Relaxed structures from a DFT study of Rh(EtCp)(CO)2 adsorbed on Rh(111) precovered with 7.6 O per nm²

They can include metastable forms and reference structures, such as a clean host or a free molecule. Learned potentials proposed many of the starting structures, and made any amorphous part.

A slab (C9H9O14Rh101), relaxed in rev-vdW-DF2 with the first 50 atoms held:
133
Lattice="13.4753 0 0 -6.7377 11.67 0 0 0 27.5" pbc="T T F"
Rh 0 1.556 6
Rh 2.695 1.556 6
Rh 5.39 1.556 6
Rh 8.085 1.556 6
Rh 10.78 1.556 6
Rh -1.347 3.89 6
Rh 1.348 3.89 6
Rh 4.043 3.89 6
Rh 6.738 3.89 6
Rh 9.433 3.89 6
Rh -2.695 6.224 6
Rh 0 6.224 6
Rh 2.695 6.224 6
Rh 5.39 6.224 6
Rh 8.085 6.224 6
Rh -4.043 8.558 6
Rh -1.347 8.558 6
Rh 1.348 8.558 6
Rh 4.043 8.558 6
Rh 6.738 8.558 6
Rh -5.39 10.892 6
Rh -2.695 10.892 6
Rh 0 10.892 6
Rh 2.695 10.892 6
Rh 5.39 10.892 6
Rh 1.348 0.778 8.2
Rh 4.043 0.778 8.2
Rh 6.738 0.778 8.2
Rh 9.433 0.778 8.2
Rh 12.128 0.778 8.2
Rh 0 3.112 8.2
Rh 2.695 3.112 8.2
Rh 5.39 3.112 8.2
Rh 8.085 3.112 8.2
Rh 10.78 3.112 8.2
Rh -1.347 5.446 8.2
Rh 1.348 5.446 8.2
Rh 4.043 5.446 8.2
Rh 6.738 5.446 8.2
Rh 9.433 5.446 8.2
Rh -2.695 7.78 8.2
Rh 0 7.78 8.2
Rh 2.695 7.78 8.2
Rh 5.39 7.78 8.2
Rh 8.085 7.78 8.2
Rh -4.043 10.114 8.2
Rh -1.347 10.114 8.2
Rh 1.348 10.114 8.2
Rh 4.043 10.114 8.2
Rh 6.738 10.114 8.2
Rh 2.702 0.004 10.335
Rh 8.081 0.003 10.341
Rh 5.387 9.325 10.337
Rh 4.051 2.328 10.375
Rh 6.742 2.33 10.399
Rh 9.43 2.349 10.357
Rh 12.125 2.312 10.382
Rh 1.351 2.35 10.35
Rh -2.686 4.683 10.374
Rh -0.014 4.67 10.351
Rh 2.696 4.682 10.384
Rh 5.386 4.659 10.352
Rh 8.072 4.66 10.386
Rh -4.053 7.019 10.364
Rh -1.34 6.994 10.367
Rh 1.346 7.018 10.362
Rh 4.046 6.996 10.388
Rh 6.723 6.991 10.413
Rh -5.39 9.338 10.405
Rh -2.686 9.345 10.352
Rh 0.006 9.339 10.398
Rh 2.706 9.347 10.375
Rh -6.735 11.668 10.399
Rh -1.344 11.666 10.361
Rh 4.046 11.667 10.405
Rh 4.036 3.859 12.497
Rh -1.296 8.51 12.549
Rh 2.702 1.615 12.564
Rh 5.378 1.553 12.562
Rh 8.085 1.576 12.567
Rh -1.349 3.916 12.631
Rh 1.389 3.92 12.616
Rh 9.407 3.917 12.609
Rh 0.002 6.231 12.595
Rh 2.741 6.228 12.64
Rh 8.079 6.259 12.572
Rh 6.755 8.534 12.574
Rh 4.112 8.553 12.647
Rh -5.363 10.911 12.65
Rh 5.4 10.857 12.57
Rh -0.019 1.514 12.652
Rh 10.799 1.505 12.67
Rh 6.756 3.831 12.729
Rh -2.637 6.226 12.667
Rh -4.026 8.561 12.687
Rh 1.35 8.555 12.656
Rh -2.667 10.91 12.672
Rh -0.072 10.875 12.672
Rh 2.668 10.908 12.67
Rh 5.447 6.153 12.773
O 0.027 3.12 13.828
O 10.767 3.117 13.829
O 9.364 5.508 13.838
O 5.384 0.127 13.922
O 1.429 0.837 13.858
O 9.352 0.82 13.871
O 1.309 5.487 13.856
O -2.571 7.81 13.873
O 2.766 7.783 13.874
O 5.515 9.392 13.875
O -4.042 10.12 13.89
O 1.285 10.104 13.881
C 7.092 3.84 14.667
C 5.654 6.343 14.699
Rh 5.092 4.313 14.835
H 2.161 3.601 15.209
O 7.939 3.683 15.464
H 3.953 1.617 15.63
O 5.924 7.084 15.567
H 6.914 1.197 15.803
C 3.098 3.688 15.751
C 4.036 2.641 15.991
H 3.132 5.854 16.344
C 3.605 4.873 16.372
H 5.672 0.352 16.749
C 6.531 1.034 16.819
C 5.081 3.145 16.854
C 4.818 4.529 17.066
H 7.319 0.522 17.388
C 6.165 2.348 17.504
H 7.055 2.984 17.628
H 5.437 5.213 17.642
H 5.804 2.138 18.529

A slab (C9H9O14Rh101), relaxed in rev-vdW-DF2 with the first 50 atoms held:
133
Lattice="13.4753 0 0 -6.7377 11.67 0 0 0 27.5" pbc="T T F"
Rh 0 1.556 6
Rh 2.695 1.556 6
Rh 5.39 1.556 6
Rh 8.085 1.556 6
Rh 10.78 1.556 6
Rh -1.347 3.89 6
Rh 1.348 3.89 6
Rh 4.043 3.89 6
Rh 6.738 3.89 6
Rh 9.433 3.89 6
Rh -2.695 6.224 6
Rh 0 6.224 6
Rh 2.695 6.224 6
Rh 5.39 6.224 6
Rh 8.085 6.224 6
Rh -4.043 8.558 6
Rh -1.347 8.558 6
Rh 1.348 8.558 6
Rh 4.043 8.558 6
Rh 6.738 8.558 6
Rh -5.39 10.892 6
Rh -2.695 10.892 6
Rh 0 10.892 6
Rh 2.695 10.892 6
Rh 5.39 10.892 6
Rh 1.348 0.778 8.2
Rh 4.043 0.778 8.2
Rh 6.738 0.778 8.2
Rh 9.433 0.778 8.2
Rh 12.128 0.778 8.2
Rh 0 3.112 8.2
Rh 2.695 3.112 8.2
Rh 5.39 3.112 8.2
Rh 8.085 3.112 8.2
Rh 10.78 3.112 8.2
Rh -1.347 5.446 8.2
Rh 1.348 5.446 8.2
Rh 4.043 5.446 8.2
Rh 6.738 5.446 8.2
Rh 9.433 5.446 8.2
Rh -2.695 7.78 8.2
Rh 0 7.78 8.2
Rh 2.695 7.78 8.2
Rh 5.39 7.78 8.2
Rh 8.085 7.78 8.2
Rh -4.043 10.114 8.2
Rh -1.347 10.114 8.2
Rh 1.348 10.114 8.2
Rh 4.043 10.114 8.2
Rh 6.738 10.114 8.2
Rh 0.009 4.664 10.337
Rh 4.043 7.002 10.347
Rh -4.039 11.668 10.32
Rh 4.05 11.664 10.337
Rh -0.002 0.001 10.357
Rh 5.391 0.005 10.361
Rh 8.068 0.004 10.386
Rh -1.348 2.334 10.413
Rh 1.345 2.335 10.357
Rh 4.038 2.343 10.372
Rh 6.748 2.333 10.359
Rh 9.45 2.341 10.39
Rh 10.783 4.649 10.39
Rh 2.699 4.671 10.403
Rh 5.4 4.673 10.391
Rh 8.076 4.673 10.397
Rh -4.036 6.994 10.359
Rh -1.359 7.014 10.386
Rh 1.338 6.995 10.367
Rh 6.738 6.991 10.391
Rh -2.699 9.333 10.361
Rh -0.007 9.34 10.391
Rh 2.697 9.348 10.367
Rh 5.389 9.331 10.403
Rh 8.076 9.335 10.372
Rh 2.733 1.496 12.539
Rh -0.004 6.239 12.545
Rh 1.334 8.567 12.506
Rh -5.319 10.889 12.539
Rh -2.667 10.876 12.475
Rh 2.678 10.888 12.546
Rh 5.368 1.51 12.562
Rh 8.065 1.517 12.625
Rh 3.974 3.817 12.637
Rh 1.372 3.892 12.582
Rh -2.671 6.261 12.625
Rh -4.013 8.6 12.562
Rh 6.767 8.654 12.637
Rh 5.401 10.87 12.582
Rh 10.801 1.56 12.699
Rh -1.341 3.87 12.7
Rh 6.7 3.902 12.68
Rh 9.468 3.87 12.664
Rh 2.611 6.226 12.693
Rh 5.396 6.221 12.703
Rh 8.056 6.251 12.68
Rh -1.353 8.554 12.741
Rh 3.998 8.63 12.693
Rh 0 10.9 12.745
Rh 0.051 1.527 12.798
O 9.42 0.689 13.843
O 3.976 5.389 13.847
O -1.277 5.502 13.844
O 5.407 7.866 13.847
O 12.11 0.632 13.895
O 1.524 0.676 13.879
O 5.319 2.977 13.868
O 8.074 3.089 13.854
O 0.118 3.2 13.895
O 9.447 5.468 13.854
O 2.554 7.862 13.879
O 8.167 7.909 13.868
C -1.008 8.322 14.656
C 0.363 10.733 14.662
Rh -1.668 10.29 14.823
H 3.455 1.098 15.422
H -4.625 10.408 15.412
O -0.629 7.593 15.493
O 1.177 10.786 15.504
C 3.781 0.171 15.885
C -3.662 10.599 15.879
C -2.873 9.648 16.605
C -1.739 11.643 16.614
H 5.766 0.73 16.773
H -3.132 8.601 16.756
C -1.691 10.294 17.102
H -0.559 8.632 17.802
H 0.311 10.172 17.815
C -0.665 9.706 18.014
C -1.057 9.915 19.486
H -2.02 9.435 19.712
H -1.146 10.984 19.726
H -0.295 9.478 20.146

A slab (C9H9O14Rh101), relaxed in rev-vdW-DF2 with the first 50 atoms held:
133
Lattice="13.4753 0 0 -6.7377 11.67 0 0 0 27.5" pbc="T T F"
Rh 0 1.556 6
Rh 2.695 1.556 6
Rh 5.39 1.556 6
Rh 8.085 1.556 6
Rh 10.78 1.556 6
Rh -1.347 3.89 6
Rh 1.348 3.89 6
Rh 4.043 3.89 6
Rh 6.738 3.89 6
Rh 9.433 3.89 6
Rh -2.695 6.224 6
Rh 0 6.224 6
Rh 2.695 6.224 6
Rh 5.39 6.224 6
Rh 8.085 6.224 6
Rh -4.043 8.558 6
Rh -1.347 8.558 6
Rh 1.348 8.558 6
Rh 4.043 8.558 6
Rh 6.738 8.558 6
Rh -5.39 10.892 6
Rh -2.695 10.892 6
Rh 0 10.892 6
Rh 2.695 10.892 6
Rh 5.39 10.892 6
Rh 1.348 0.778 8.2
Rh 4.043 0.778 8.2
Rh 6.738 0.778 8.2
Rh 9.433 0.778 8.2
Rh 12.128 0.778 8.2
Rh 0 3.112 8.2
Rh 2.695 3.112 8.2
Rh 5.39 3.112 8.2
Rh 8.085 3.112 8.2
Rh 10.78 3.112 8.2
Rh -1.347 5.446 8.2
Rh 1.348 5.446 8.2
Rh 4.043 5.446 8.2
Rh 6.738 5.446 8.2
Rh 9.433 5.446 8.2
Rh -2.695 7.78 8.2
Rh 0 7.78 8.2
Rh 2.695 7.78 8.2
Rh 5.39 7.78 8.2
Rh 8.085 7.78 8.2
Rh -4.043 10.114 8.2
Rh -1.347 10.114 8.2
Rh 1.348 10.114 8.2
Rh 4.043 10.114 8.2
Rh 6.738 10.114 8.2
Rh 5.402 0.002 10.337
Rh 8.08 0.006 10.341
Rh -4.044 7.005 10.345
Rh 5.391 9.323 10.35
Rh -4.034 11.668 10.329
Rh 10.776 0.001 10.401
Rh 13.466 0.003 10.375
Rh 1.35 2.349 10.356
Rh 4.048 2.33 10.372
Rh 6.743 2.338 10.402
Rh 12.125 2.316 10.387
Rh 9.426 2.355 10.361
Rh -2.683 4.679 10.38
Rh -0.014 4.668 10.355
Rh 2.695 4.683 10.382
Rh 5.386 4.661 10.354
Rh 8.073 4.671 10.418
Rh -1.34 6.994 10.369
Rh 1.345 7.016 10.36
Rh 4.048 6.997 10.395
Rh 6.731 6.991 10.413
Rh -5.388 9.336 10.396
Rh -2.697 9.342 10.368
Rh 0.004 9.336 10.393
Rh 2.704 9.347 10.373
Rh 4.023 3.849 12.491
Rh -1.324 8.527 12.519
Rh -5.325 10.925 12.546
Rh 2.7 1.578 12.558
Rh 5.378 1.556 12.588
Rh 8.075 1.583 12.576
Rh -1.331 3.908 12.639
Rh 1.39 3.902 12.622
Rh 9.423 3.91 12.611
Rh -0.001 6.235 12.597
Rh 2.714 6.228 12.635
Rh 4.101 8.559 12.642
Rh 6.714 8.601 12.619
Rh -2.68 10.913 12.561
Rh 5.378 10.875 12.553
Rh -0.003 1.473 12.678
Rh 10.803 1.506 12.668
Rh 6.758 3.856 12.723
Rh -2.622 6.248 12.703
Rh 8.082 6.269 12.674
Rh -4.015 8.647 12.705
Rh 1.329 8.563 12.658
Rh -0.079 10.888 12.675
Rh 2.651 10.913 12.665
Rh 5.389 6.145 12.771
O 0.042 3.089 13.835
O 10.78 3.107 13.831
O 5.279 0.069 13.899
O 1.473 0.723 13.876
O 9.349 0.826 13.868
O 9.445 5.45 13.851
O 1.303 5.477 13.86
O 2.744 7.784 13.868
O -2.571 7.89 13.891
O 8.043 7.869 13.881
O 5.404 9.464 13.906
O 1.269 10.114 13.881
C 7.081 3.883 14.67
C 5.485 6.338 14.704
Rh 5.069 4.264 14.83
H 2.152 3.48 15.211
O 7.932 3.758 15.467
H 3.995 1.533 15.586
O 5.64 7.099 15.581
H 7.004 1.228 15.709
C 3.09 3.579 15.749
C 4.055 2.552 15.964
C 3.574 4.766 16.385
H 3.079 5.735 16.375
H 5.791 0.302 16.616
C 6.624 1.012 16.717
C 5.098 3.068 16.824
C 4.801 4.441 17.063
H 7.429 0.508 17.269
C 6.208 2.287 17.448
H 7.073 2.949 17.598
H 5.408 5.13 17.646
H 5.851 2.026 18.463

A slab (C9H9O14Rh101), relaxed in rev-vdW-DF2 with the first 50 atoms held:
133
Lattice="13.4753 0 0 -6.7377 11.67 0 0 0 27.5" pbc="T T F"
Rh 0 1.556 6
Rh 2.695 1.556 6
Rh 5.39 1.556 6
Rh 8.085 1.556 6
Rh 10.78 1.556 6
Rh -1.347 3.89 6
Rh 1.348 3.89 6
Rh 4.043 3.89 6
Rh 6.738 3.89 6
Rh 9.433 3.89 6
Rh -2.695 6.224 6
Rh 0 6.224 6
Rh 2.695 6.224 6
Rh 5.39 6.224 6
Rh 8.085 6.224 6
Rh -4.043 8.558 6
Rh -1.347 8.558 6
Rh 1.348 8.558 6
Rh 4.043 8.558 6
Rh 6.738 8.558 6
Rh -5.39 10.892 6
Rh -2.695 10.892 6
Rh 0 10.892 6
Rh 2.695 10.892 6
Rh 5.39 10.892 6
Rh 1.348 0.778 8.2
Rh 4.043 0.778 8.2
Rh 6.738 0.778 8.2
Rh 9.433 0.778 8.2
Rh 12.128 0.778 8.2
Rh 0 3.112 8.2
Rh 2.695 3.112 8.2
Rh 5.39 3.112 8.2
Rh 8.085 3.112 8.2
Rh 10.78 3.112 8.2
Rh -1.347 5.446 8.2
Rh 1.348 5.446 8.2
Rh 4.043 5.446 8.2
Rh 6.738 5.446 8.2
Rh 9.433 5.446 8.2
Rh -2.695 7.78 8.2
Rh 0 7.78 8.2
Rh 2.695 7.78 8.2
Rh 5.39 7.78 8.2
Rh 8.085 7.78 8.2
Rh -4.043 10.114 8.2
Rh -1.347 10.114 8.2
Rh 1.348 10.114 8.2
Rh 4.043 10.114 8.2
Rh 6.738 10.114 8.2
Rh 2.695 0.003 10.345
Rh 4.039 2.335 10.347
Rh 1.352 7.004 10.338
Rh 0.013 0.006 10.358
Rh 5.397 0 10.419
Rh 8.078 -0.001 10.359
Rh 10.761 0.018 10.354
Rh -1.339 2.337 10.35
Rh 1.346 2.338 10.369
Rh 6.748 2.322 10.424
Rh 9.428 2.338 10.412
Rh 8.085 4.645 10.384
Rh -2.692 4.677 10.363
Rh -0.002 4.67 10.406
Rh 2.699 4.654 10.373
Rh 5.393 4.679 10.358
Rh -1.347 6.993 10.381
Rh 4.036 6.995 10.377
Rh 6.743 7 10.359
Rh 9.422 7.01 10.38
Rh -2.687 9.342 10.385
Rh -0.015 9.344 10.375
Rh 2.679 9.336 10.367
Rh 8.076 9.319 10.364
Rh 5.379 9.353 10.352
Rh -5.444 10.832 12.538
Rh 2.696 10.858 12.488
Rh 5.38 10.901 12.519
Rh -1.355 3.913 12.588
Rh 4.06 3.924 12.575
Rh -2.657 6.221 12.642
Rh 2.699 6.192 12.575
Rh 8.066 6.258 12.636
Rh -1.315 8.594 12.62
Rh 1.38 8.574 12.574
Rh 3.984 8.589 12.552
Rh 6.675 8.59 12.583
Rh 0.041 1.516 12.67
Rh 10.797 1.526 12.662
Rh 2.657 1.563 12.653
Rh 5.381 1.566 12.658
Rh 1.346 3.848 12.66
Rh 9.426 3.834 12.656
Rh 6.752 3.875 12.652
Rh 0.015 6.193 12.698
Rh 5.308 6.278 12.672
Rh -4.132 8.543 12.655
Rh -2.735 10.871 12.661
Rh -0.027 10.9 12.725
Rh 8.092 1.514 12.762
O 9.426 5.437 13.831
O 6.699 5.482 13.84
O -2.694 7.808 13.826
O 12.166 0.658 13.885
O 4.011 0.783 13.86
O 1.339 2.331 13.945
O 10.849 3.12 13.87
O 5.322 3.157 13.856
O 1.44 5.425 13.89
O 0.095 7.851 13.866
O 5.306 7.922 13.871
O -4.194 10.133 13.866
C 7.988 1.73 14.697
C -0.344 10.88 14.655
Rh 1.667 11.344 14.832
H 3.032 8.703 15.394
H 4.605 10.924 15.405
O 7.831 2.525 15.546
O -1.159 10.677 15.475
C 2.802 9.656 15.866
C 3.631 10.816 15.875
C 9.68 0.166 16.607
C 1.612 9.967 16.604
H 10.045 1.179 16.767
H 0.771 9.291 16.752
C 1.698 11.309 17.102
H 7.481 1.401 17.821
H -0.289 11.632 17.793
C 7.467 0.318 18.014
C 7.808 0.043 19.488
H 8.815 0.409 19.737
H 1.037 10.637 19.709
H 7.089 0.55 20.145

A slab (C9H9O14Rh101), relaxed in rev-vdW-DF2 with the first 50 atoms held:
133
Lattice="13.4753 0 0 -6.7377 11.67 0 0 0 27.5" pbc="T T F"
Rh 0 1.556 6
Rh 2.695 1.556 6
Rh 5.39 1.556 6
Rh 8.085 1.556 6
Rh 10.78 1.556 6
Rh -1.347 3.89 6
Rh 1.348 3.89 6
Rh 4.043 3.89 6
Rh 6.738 3.89 6
Rh 9.433 3.89 6
Rh -2.695 6.224 6
Rh 0 6.224 6
Rh 2.695 6.224 6
Rh 5.39 6.224 6
Rh 8.085 6.224 6
Rh -4.043 8.558 6
Rh -1.347 8.558 6
Rh 1.348 8.558 6
Rh 4.043 8.558 6
Rh 6.738 8.558 6
Rh -5.39 10.892 6
Rh -2.695 10.892 6
Rh 0 10.892 6
Rh 2.695 10.892 6
Rh 5.39 10.892 6
Rh 1.348 0.778 8.2
Rh 4.043 0.778 8.2
Rh 6.738 0.778 8.2
Rh 9.433 0.778 8.2
Rh 12.128 0.778 8.2
Rh 0 3.112 8.2
Rh 2.695 3.112 8.2
Rh 5.39 3.112 8.2
Rh 8.085 3.112 8.2
Rh 10.78 3.112 8.2
Rh -1.347 5.446 8.2
Rh 1.348 5.446 8.2
Rh 4.043 5.446 8.2
Rh 6.738 5.446 8.2
Rh 9.433 5.446 8.2
Rh -2.695 7.78 8.2
Rh 0 7.78 8.2
Rh 2.695 7.78 8.2
Rh 5.39 7.78 8.2
Rh 8.085 7.78 8.2
Rh -4.043 10.114 8.2
Rh -1.347 10.114 8.2
Rh 1.348 10.114 8.2
Rh 4.043 10.114 8.2
Rh 6.738 10.114 8.2
Rh 4.047 2.334 10.31
Rh 9.437 2.338 10.332
Rh 8.089 4.679 10.338
Rh 5.381 9.338 10.338
Rh 0.011 0.008 10.38
Rh 2.689 -0.001 10.369
Rh 5.386 -0.001 10.394
Rh 8.076 0.013 10.366
Rh 1.355 2.343 10.372
Rh 6.739 2.341 10.411
Rh 12.114 2.329 10.355
Rh -2.697 4.671 10.384
Rh -0.008 4.678 10.362
Rh 2.7 4.656 10.375
Rh 5.396 4.669 10.411
Rh -1.345 6.983 10.361
Rh 1.355 7.015 10.365
Rh 4.033 6.989 10.383
Rh 6.733 7.018 10.369
Rh 9.418 7.008 10.394
Rh -2.689 9.324 10.357
Rh -0.013 9.335 10.36
Rh 2.688 9.339 10.396
Rh 8.084 9.328 10.39
Rh 4.043 11.65 10.373
Rh 10.808 1.526 12.55
Rh -2.65 10.882 12.544
Rh 5.39 1.516 12.587
Rh -0.003 1.581 12.551
Rh 2.712 1.566 12.577
Rh 4.053 3.827 12.583
Rh -1.42 3.879 12.608
Rh 9.481 3.906 12.605
Rh -2.72 6.125 12.6
Rh 2.713 6.18 12.572
Rh 8.058 6.259 12.599
Rh -1.385 8.53 12.643
Rh 3.999 8.539 12.578
Rh -0.05 10.923 12.598
Rh 5.397 10.93 12.566
Rh -5.372 10.978 12.633
Rh 8.086 1.564 12.69
Rh 1.338 3.862 12.656
Rh 6.76 3.898 12.665
Rh 0.007 6.182 12.683
Rh 5.318 6.199 12.67
Rh -4.092 8.521 12.664
Rh 1.379 8.576 12.655
Rh 6.726 8.593 12.7
Rh 2.757 10.863 12.661
O 9.551 0.793 13.858
O 4.06 2.295 13.868
O -0.116 3.057 13.856
O 8.172 3.162 13.872
O 1.458 5.435 13.875
O 6.758 5.496 13.861
O -2.765 7.631 13.859
O 0.001 7.784 13.85
O 5.271 7.814 13.869
O -3.945 10.205 13.914
O 1.27 10.182 13.851
O 6.694 10.246 13.871
H 5.793 0.481 15.172
H -1.122 9.408 15.23
C 1.931 0.304 16.089
O 1.331 1.281 16.115
C -1.634 9.653 16.157
C 5.794 0.481 16.277
C 8.007 9.301 16.295
Rh -3.868 10.332 16.287
H 5.926 2.635 16.388
H 4.269 2.024 16.498
O 7.092 8.637 16.479
H 6.854 0.327 16.556
H -2.575 7.703 16.71
C 5.307 1.827 16.802
C -1.698 10.949 16.753
C -2.417 8.756 16.933
H 5.371 1.886 17.9
C -2.453 10.811 17.987
C -2.88 9.467 18.105
H -2.662 11.612 18.692
H -3.472 9.049 18.916

A slab (C9H9O14Rh101), relaxed in rev-vdW-DF2 with the first 50 atoms held:
133
Lattice="13.4753 0 0 -6.7377 11.67 0 0 0 27.5" pbc="T T F"
Rh 0 1.556 6
Rh 2.695 1.556 6
Rh 5.39 1.556 6
Rh 8.085 1.556 6
Rh 10.78 1.556 6
Rh -1.348 3.89 6
Rh 1.348 3.89 6
Rh 4.043 3.89 6
Rh 6.738 3.89 6
Rh 9.433 3.89 6
Rh -2.695 6.224 6
Rh 0 6.224 6
Rh 2.695 6.224 6
Rh 5.39 6.224 6
Rh 8.085 6.224 6
Rh -4.043 8.558 6
Rh -1.348 8.558 6
Rh 1.348 8.558 6
Rh 4.043 8.558 6
Rh 6.738 8.558 6
Rh -5.39 10.892 6
Rh -2.695 10.892 6
Rh 0 10.892 6
Rh 2.695 10.892 6
Rh 5.39 10.892 6
Rh 1.348 0.778 8.2
Rh 4.043 0.778 8.2
Rh 6.738 0.778 8.2
Rh 9.433 0.778 8.2
Rh 12.128 0.778 8.2
Rh 0 3.112 8.2
Rh 2.695 3.112 8.2
Rh 5.39 3.112 8.2
Rh 8.085 3.112 8.2
Rh 10.78 3.112 8.2
Rh -1.348 5.446 8.2
Rh 1.348 5.446 8.2
Rh 4.043 5.446 8.2
Rh 6.738 5.446 8.2
Rh 9.433 5.446 8.2
Rh -2.695 7.78 8.2
Rh 0 7.78 8.2
Rh 2.695 7.78 8.2
Rh 5.39 7.78 8.2
Rh 8.085 7.78 8.2
Rh -4.043 10.114 8.2
Rh -1.348 10.114 8.2
Rh 1.348 10.114 8.2
Rh 4.043 10.114 8.2
Rh 6.738 10.114 8.2
Rh 4.047 2.334 10.309
Rh 9.437 2.338 10.332
Rh 8.09 4.679 10.338
Rh 5.382 9.338 10.337
Rh 0.011 0.008 10.38
Rh 2.689 0 10.369
Rh 5.386 0 10.393
Rh 8.076 0.013 10.366
Rh 1.356 2.343 10.371
Rh 6.74 2.341 10.411
Rh 12.114 2.329 10.354
Rh -2.697 4.671 10.384
Rh -0.007 4.678 10.361
Rh 2.7 4.656 10.374
Rh 5.396 4.669 10.41
Rh -1.345 6.983 10.361
Rh 1.355 7.015 10.365
Rh 4.033 6.989 10.382
Rh 6.734 7.018 10.368
Rh 9.418 7.008 10.394
Rh -2.689 9.324 10.356
Rh -0.013 9.335 10.359
Rh 2.688 9.339 10.395
Rh 8.084 9.328 10.39
Rh 4.044 11.65 10.373
Rh 10.808 1.526 12.549
Rh -2.649 10.881 12.543
Rh 5.39 1.516 12.586
Rh -0.002 1.581 12.551
Rh 2.712 1.566 12.576
Rh 4.054 3.827 12.582
Rh -1.42 3.879 12.608
Rh 9.481 3.906 12.605
Rh -2.719 6.125 12.599
Rh 2.713 6.181 12.572
Rh 8.058 6.259 12.598
Rh -1.384 8.529 12.642
Rh 3.999 8.539 12.577
Rh -0.049 10.923 12.597
Rh 5.398 10.93 12.566
Rh -5.371 10.978 12.633
Rh 8.087 1.564 12.689
Rh 1.338 3.862 12.655
Rh 6.76 3.898 12.664
Rh 0.007 6.182 12.682
Rh 5.319 6.199 12.669
Rh -4.091 8.521 12.664
Rh 1.379 8.576 12.654
Rh 6.726 8.593 12.7
Rh 2.758 10.863 12.66
O 0.002 7.783 13.849
O 9.551 0.793 13.858
O 4.06 2.295 13.868
O -0.116 3.057 13.856
O 8.172 3.162 13.871
O 1.458 5.435 13.874
O 6.758 5.496 13.861
O -2.764 7.631 13.859
O 5.271 7.813 13.869
O -3.942 10.205 13.912
O 1.27 10.183 13.85
O 6.695 10.245 13.871
H 5.803 0.508 15.169
H -1.084 9.438 15.215
C 1.943 0.282 16.102
O 1.33 1.251 16.122
C -1.594 9.671 16.147
C 5.808 0.506 16.275
C 8.054 9.273 16.299
Rh -3.834 10.322 16.297
H 5.915 2.66 16.39
H 4.265 2.029 16.505
O 7.144 8.598 16.469
H 6.87 0.363 16.55
H -2.509 7.708 16.697
C 5.307 1.844 16.805
C -1.668 10.964 16.751
C -2.361 8.761 16.924
H 5.373 1.902 17.902
C -2.411 10.811 17.988
C -2.823 9.461 18.103
H -2.625 11.606 18.699
H -3.403 9.032 18.917

A slab (O12Rh100), relaxed in rev-vdW-DF2 with the first 50 atoms held:
112
Lattice="13.4753 0 0 -6.7377 11.67 0 0 0 27.5" pbc="T T F"
Rh 0 1.556 6
Rh 2.695 1.556 6
Rh 5.39 1.556 6
Rh 8.085 1.556 6
Rh 10.78 1.556 6
Rh -1.347 3.89 6
Rh 1.348 3.89 6
Rh 4.043 3.89 6
Rh 6.738 3.89 6
Rh 9.433 3.89 6
Rh -2.695 6.224 6
Rh 0 6.224 6
Rh 2.695 6.224 6
Rh 5.39 6.224 6
Rh 8.085 6.224 6
Rh -4.043 8.558 6
Rh -1.347 8.558 6
Rh 1.348 8.558 6
Rh 4.043 8.558 6
Rh 6.738 8.558 6
Rh -5.39 10.892 6
Rh -2.695 10.892 6
Rh 0 10.892 6
Rh 2.695 10.892 6
Rh 5.39 10.892 6
Rh 1.348 0.778 8.2
Rh 4.043 0.778 8.2
Rh 6.738 0.778 8.2
Rh 9.433 0.778 8.2
Rh 12.128 0.778 8.2
Rh 0 3.112 8.2
Rh 2.695 3.112 8.2
Rh 5.39 3.112 8.2
Rh 8.085 3.112 8.2
Rh 10.78 3.112 8.2
Rh -1.347 5.446 8.2
Rh 1.348 5.446 8.2
Rh 4.043 5.446 8.2
Rh 6.738 5.446 8.2
Rh 9.433 5.446 8.2
Rh -2.695 7.78 8.2
Rh 0 7.78 8.2
Rh 2.695 7.78 8.2
Rh 5.39 7.78 8.2
Rh 8.085 7.78 8.2
Rh -4.043 10.114 8.2
Rh -1.347 10.114 8.2
Rh 1.348 10.114 8.2
Rh 4.043 10.114 8.2
Rh 6.738 10.114 8.2
Rh 2.688 0.004 10.324
Rh 5.389 0.011 10.347
Rh 0.006 4.664 10.345
Rh 4.042 7.002 10.347
Rh -2.705 9.331 10.347
Rh 0.003 9.335 10.349
Rh 4.049 11.667 10.345
Rh 8.089 0.014 10.354
Rh 13.468 0.004 10.367
Rh 1.341 2.339 10.367
Rh 4.032 2.347 10.372
Rh 6.746 2.337 10.359
Rh 9.45 2.344 10.393
Rh 12.124 2.337 10.43
Rh 10.78 4.648 10.393
Rh 2.695 4.67 10.398
Rh 5.397 4.673 10.391
Rh 8.074 4.674 10.392
Rh -1.358 6.991 10.353
Rh 1.345 6.991 10.372
Rh 6.736 6.993 10.391
Rh 9.434 6.993 10.359
Rh 2.703 9.343 10.372
Rh 5.388 9.335 10.398
Rh 8.068 9.339 10.372
Rh -1.361 8.6 12.508
Rh 1.275 8.601 12.535
Rh -2.655 10.869 12.504
Rh -0.045 10.884 12.511
Rh 2.728 1.503 12.562
Rh 5.366 1.479 12.564
Rh 8.042 1.504 12.634
Rh 3.962 3.826 12.636
Rh 1.358 3.904 12.59
Rh -2.671 6.288 12.634
Rh -0.018 6.279 12.56
Rh -3.988 8.618 12.564
Rh 6.753 8.659 12.636
Rh -5.327 10.89 12.562
Rh 2.637 10.88 12.561
Rh 5.384 10.876 12.59
Rh 10.77 1.555 12.719
Rh -1.352 3.9 12.719
Rh 6.697 3.897 12.674
Rh 9.467 3.87 12.663
Rh 2.603 6.227 12.685
Rh 5.391 6.224 12.708
Rh 8.059 6.255 12.674
Rh 3.994 8.637 12.685
Rh 0.037 1.535 12.816
O 5.311 2.964 13.836
O 8.067 3.087 13.843
O 3.969 5.396 13.847
O 9.445 5.474 13.843
O 2.532 7.874 13.85
O 5.397 7.869 13.847
O 8.174 7.923 13.836
O 12.088 0.636 13.899
O 1.524 0.676 13.882
O 9.364 0.651 13.868
O 0.103 3.217 13.899
O -1.272 5.57 13.868
